First-principles data

* Hf substituting for W in amorphous W2C, mean across local environments, one per site: RPBE on r²SCAN geometries (remark: not checked against measurements; a learned potential made the glass) substitution energy relative to bulk Hf and bulk W -1.08 eV